| crystal | space group | method | remark | mixing enthalpy with respect to F-43m TiFeIrIn and F-43m TiFeCoIn [meV/atom] |
|---|---|---|---|---|
| CoFe4In4Ir3Ti4 | P-43m | SevenNet-0 (machine-learned potential) | doubtful: the cell and its end members may not have kept one structure | 1.614 |